1. KLi2VSe4 in I-42m: hybrid DFT (HSE06) formation enthalpy -1.08 eV atom⁻¹
2. Pb5S3Te2 in C2/m: DFT (r2SCAN) formation enthalpy -0.59 eV atom⁻¹
3. ZrTiClF5 in I4mm: DFT (PBEsol) (remark: not the ground state) formation enthalpy -3.08 eV atom⁻¹
4. Al2ZrO5 in Cmcm: MACE-MPA-0 (machine-learned potential) formation enthalpy -3.24 eV atom⁻¹
5. Ga3Al2As4Sb in R3m: DFT (PBEsol) formation enthalpy -0.30 eV atom⁻¹
6. EuAgBi in P63mc: SevenNet-0 (machine-learned potential) formation enthalpy -0.62 eV atom⁻¹
7. Cr2Ta2C3 in C2/m: MS-PBEl (remark: doubtful: it includes the strain energy of another functional's geometry) formation enthalpy -0.29 eV atom⁻¹
8. YAlWO6 in P312: DFT-LDA (remark: doubtful: it includes the strain energy of another functional's geometry) formation enthalpy -3.21 eV atom⁻¹